reaction Ir(cod)* + O* → Ir(cyclo[CCH2CH2CHCHCH2CH2CH])* + OH* on Ir(111), cod: 1,5-cyclooctadiene / RPBE//rev-vdW-DF2 (remark: this method puts whole depositions too far uphill) / reaction energy at infinite separation of the adsorbed species: 0.51 eV
amorphous SiO2 with 4.1 OH per nm², reaction [C7H17NO2Si]H* + HfCl4 → [C7H17NO2Si]HfCl3* + HCl at a full inhibitor layer of (3-aminopropyl)triethoxysilane (bound by APTES + H* → SiC7H18NO2* + C2H6O; 1.4 per nm²), 1.45 nm² cell / rev-vdW-DF2//r2SCAN+rVV10 (remark: not checked against measurements; one patch of a glass that a learned potential made; the slab has a lower form) / reaction energy from the separated reactants to the separated products: 0.72 eV
gaseous Rh(iPr-amd), name: (N,N'-diisopropylacetamidinato)rhodium / ωB97M-V//ωB97X-D3(BJ) (remark: a ground state's spin is unsure; spin-contaminated) / multiplicity of the most stable spin state: 1
dimethylaluminium chloride adsorbed on adsorbate-free AlN(101̄0), coverage 1.08 per nm², intact / rev-vdW-DF2//r2SCAN+rVV10 (remark: not checked against measurements; at best metastable, as a reacted form is lower in r2SCAN+rVV10) / E_ads (vs. ½ [AlMe2Cl]2): -2.49 eV